first transition state in the aqueous cleavage of the Si-N bond of Si(OH)3-N(SiH3)2 (a cluster model of silicon nitride) by HF with HCl, 3 further explicit waters, etchant at 1 mol/L, its parts already together, associative path; at this point: Si-F forms and H transfer; B3LYP-D4/C-PCM; Si–N_LG distance (LG: leaving group): 1.879 Å; imaginary frequency magnitude: 190 cm^-1; forming Si–F bond distance: 2.370 Å; entering group–reaction centre–leaving group angle: 172 °
gaseous RuH(CO)2, name: dicarbonylhydridoruthenium; r2SCAN-D4//ωB97X-D3(BJ) (remark: not checked against measurements); vertical IE: 8.38 eV; adiabatic ionization potential: 7.46 eV; vertical electron affinity (VEA): 1.26 eV; adiabatic electron affinity EA_ad: 1.84 eV; vertical electron detachment energy of the anion: 2.16 eV
gas-phase reaction IrCp(CO)(SMe2) → IrCp(CO) + Me2S; ωB97M(2)//PBE0-D3(BJ) (remark: not checked against measurements; a ground state's spin is unsure); bond dissociation energy at 298 K (as an enthalpy): 229.4 kJ mol⁻¹
α-quartz SiO2 [P3221], interstitial O next to interstitial O, charge 0, spin 1, about C1 symmetry, nucleus: O with 2 Si at 1.61 to 1.62 Å, 3.2 Å from the atom with the most spin; PBEsol on HSE06 geometries; ¹⁷O Fermi contact term: -1.28 MHz; axial component of the ¹⁷O hyperfine tensor, (A∥ − A_iso)/2: -1.21 MHz; ¹⁷O nuclear quadrupole coupling e²Qq/h: -5.29 MHz; atomic spin population (Voronoi partitioning): 0.011 electrons
amorphous Ga2O3 (a-Ga2O3), Ga atom (bonded to 5 O; to 6 O without the defect; 3.57 Å from the defect) at interstitial H (charge -1; as H on metal; nearest metals Ga at 1.6 Å, Ga at 1.9 Å, Ga at 2.8 Å, Ga at 2.9 Å and Ga at 2.9 Å); LAK on r2SCAN geometries (remark: such values missed their lab check; a learned potential made the glass; usually not the lowest form at this charge); ⁷¹Ga quadrupolar coupling constant C_Q: -20.5 MHz
TiN [Fm-3m], interstitial Ar (Ar_i) diffusion, at rest Ar takes a site of N and pushes that atom out; r2SCAN+rVV10 on rescaled r2SCAN geometries (remark: not checked against measurements; the small cell strains the interstitial, raising its energy; the small cell strains the saddle, raising its energy); Em (3D diffusion, without ZPE): 1.56 eV; 3D diffusion barrier with r2SCAN zero-point correction: 1.56 eV
α-Al2O3, point defect V_Al, net spin 3 μB at charge 0 and 2 μB at charge -1; DFT-HSE06 (remark: the spin is unsure); E(0/−) - E_VBM: 1.52 eV; E_CBM - E(0/−): 6.60 eV
gas-phase dissociative ionization e⁻ + TaCl4(StBu) → TaCl3(StBu)⁺ + Cl + 2 e⁻; PBE0-D3(BJ)//ωB97X-D3(BJ) (remark: not checked against measurements); thermochemical onset at 0 K: 10.13 eV
gaseous HfF4(PMe3)⁺, doublet, cation of: tetrafluoro(trimethylphosphine)hafnium; ωB97X-D3(BJ); Hf Hirshfeld charge: 1.03 e; Hirshfeld q_min(F): -0.25 e; most positive fluorine Hirshfeld atomic charge: -0.24 e; Hirshfeld charge on the trimethylphosphine ligand: 0.96 e; Hf Hirshfeld spin population: 0.05; min. Hirshfeld spin on one F atom: 0.00
amorphous In-Zn mixed oxide with a molar In-to-Zn ratio of 1:3, O atom (bonded to 1 In and 3 Zn at 1.95 to 2.15 Å), defect-free, quenched sample 4; DFT-r2SCAN (remark: such values missed their lab check; a learned potential made the glass; the sign means little, as η is near 1); oxygen-17 quadrupolar coupling C_Q: 1.97 MHz; η (EFG): 0.92
free-standing 2H-MoS2 monolayer with an adsorbed Ti atom; DFT-HSE06; largest stable q (signed): 2 e; smallest stable q (signed): 0.00 e
fluorinated monoclinic HfO2(-111), with 18.3 F per nm², surface Hf atom (bonded to 5 F, and to F of the adsorbate; 0.1 Å above the adsorbate-free surface's top heavy atom) beside reacted F2 (split into 2 × F (on Hf)), coverage 0.76 per nm²; HSE06 ΔSCF on r2SCAN+rVV10 geometries (remark: its lab check passed, but had no case like this; the surface is metastable, as it has a lower form; other products may be lower; less sure for a transition metal in a compound); Hf 4f7/2 BE shift from the substrate signal: 2.19 eV
aqueous conversion of [Ga(CH3S)(H2O)5]²⁺ (octahedral, singlet, ligand bound by 1 thiol S) to [Ga(CH3S)(H2O)4]²⁺ (trigonal bipyramidal, singlet, ligand bound by 1 thiol S), balanced by liquid water; ligand, in any protonation state: methanethiolate; PBE0-D3(BJ)/SMD//B3LYP-D4 with no outer waters (remark: not checked against measurements); standard Gibbs free energy change at 25 °C: 13.9 kJ mol⁻¹
Si–O bond scission in aqueous SiF3-OSiH3, a molecular model of SiO2, by H2O with the aid of NH3, 3 further explicit waters, etchant at 1 mol/L, associative path; r2SCAN-D4/SMD//B3LYP-D4 (remark: this method missed its lab check); free energy of activation ΔG_act (25 °C, max. rise from reactants or any prior minimum): 45.1 kJ mol⁻¹; log10 of the Eyring rate constant per bond (s⁻¹) at 25 °C and 1 M etchant: 4.9
bare Ir(111), Cl atom (in BCl2; bonded to B, and to Ir of the surface) of the adsorbed product of the step BCl3 → BCl2* + Cl*, coverage 0.98 per nm²; PBEsol ΔSCF on r2SCAN+rVV10 geometries (remark: not checked against measurements; the product may have lower forms); Cl 2p3/2 CLS vs. B-bonded Cl in gas-phase BCl3 (WF of the adsorbate-free surface added): -2.53 eV
Al(CH3)3* → Al(CH3)2* + CH3* on Al-terminated θ-CuAl2(001) with 21.9 preadsorbed Cu atoms per nm², 1.46 nm² cell; harmonic transition-state theory on r2SCAN+rVV10//rev-vdW-DF2 (remark: the same calculation in rev-vdW-DF2 missed its lab check on clean surfaces' barriers; the layer has a lower arrangement that the search missed; the barrier may be too high, as the path starts above the reactants' lowest state; the surface itself rearranges; counts from the reactant's rearranged layer; the top may be too high, as its layer is in a higher form than the reactant's; the layer is metastable); log10 of the reactive sticking coefficient at 300 °C: 0.0
Cu2O(100) with 5.6×10¹⁴ cm⁻² bridging OH (copper native oxide model), reaction BuPO3H2 → O2P(OH)Bu* + H* (by O-H scission; BuPO3H2 = butylphosphonic acid), 1.43 nm² cell, gas at 10 Pa; transition-state theory on optB88-vdW//r2SCAN+rVV10 (remark: r2SCAN+rVV10 missed its lab check on sticking probabilities; a lower path may exist; with estimated vibrations); log10[k(250 °C)/s⁻¹] for the adsorbed precursor state reacting: 7.8
the gas-phase reaction In(OMe)3 → In(OMe)2 + OMe; a collision-limit estimate on ωB97M(2)//PBE0-D3(BJ) (remark: not checked against measurements); common logarithm of an upper bound on the high-pressure-limit rate constant in s⁻¹ at 200 °C: -12.5; common logarithm of an upper bound on the high-pressure-limit rate constant in s⁻¹ at 300 °C: -7.0; common logarithm of an upper bound on the high-pressure-limit rate constant in s⁻¹ at 400 °C: -3.2
MoCl5* → MoCl4* + Cl* on Mo(110) already carrying 6.2 × 10¹⁴ O adatoms/cm², 1.12 nm² cell; r2SCAN+rVV10//rev-vdW-DF2 (remark: the same calculation in rev-vdW-DF2 missed its lab check on clean surfaces' barriers; the saddle has no imaginary mode on a rigid slab; the layer rearranges into a higher form than its reference, and a lower one may exist); ETS − E(gas-phase reactant): -5.79 eV
Zr2Si [I4/mcm], 0.2 at.% excess Zr; RPBE + transition-state theory with r2SCAN vibrations (remark: the same calculation in r2SCAN missed its lab check on diffusion in compounds; a lower path may exist); Ea(Df.u., ∥ c, 300 °C) for net transport of whole formula units, non-tracer: 1.96 eV; lg(D∥c/(cm²/s)) for net, non-tracer transport of complete formula units, T = 100 °C: -31.1; lg(D∥c/(cm²/s)) for net, non-tracer transport of complete formula units, T = 300 °C: -21.7; lg(D∥c/(cm²/s)) for net, non-tracer transport of complete formula units, T = 400 °C: -19.1
O_i in a-In-Ga-Zn-O (In:Ga:Zn = 1:2:1), at a site where it rests at charge 0 as a peroxide ion, with O bonded to Zn at 2.03 Å, In at 2.17 Å, and O bonded to In at 2.18 Å, In at 2.25 Å, In at 2.52 Å; DFT-HSE06 (remark: a learned potential made the glass; not checked against measurements, and a related check on crystals missed; the RPA puts such levels lower in energy; one site in one model); E_CBM - E(0/2−): 1.43 eV
Ge, point defect Zn_i, neutral, 1e20 defects/cm³; HSE06 (partly with r2SCAN force constants) + T-matrix and Boltzmann transport (remark: the same calculation in r2SCAN missed its lab check; from a small supercell, whose images affect the defect strongly); κ_lat(200 K): 57.3 W m-1 K-1; κ_lat(400 K): 31.8 W m-1 K-1; κ_lat(600 K): 22.3 W m-1 K-1
MoOCl4/C54-TiSi2(001), clean surface, coverage 0.64 per nm², intact; rev-vdW-DF2 (remark: not checked against measurements; partly dissociated, with a bond stretched by over 18%; the thin slab distorts; the surface is metastable, as it has a lower form; at best metastable, as a reacted form is lower in r2SCAN+rVV10); adsorption energy E_ads (negative = exothermic): -6.40 eV
polar orthorhombic (Pca21) ZrO2 with Cd on 6.25% of the cation sites and compensating vacancies on 3.12% of the O sites, stress-free, one quasi-random Zr30Cd2O62 cell, single domain, axis 1 the long one and 3 along the polarization as counted from fluorite; r2SCAN+rVV10 (remark: not checked against measurements); elastic constant C44: 76 GPa; elastic constant C55: 75 GPa; elastic constant C66: 104 GPa